- rhombohedral HgGa2Se2 [R-3m, rhombohedral]: HSE06 (remark: doubtful: it relaxed to a cell whose proportions differ from the given one's by over 8%) formation energy -0.54 eV per atom
- monoclinic VNbGe4 [C2/m, monoclinic]: r²SCAN density 7.799 g/cm³, mean distance to the nearest neighbour 2.688 Å, lattice constant a 8.995 Å, lattice constant b 3.328 Å, lattice constant c 6.648 Å, β of the conventional cell 111.6 °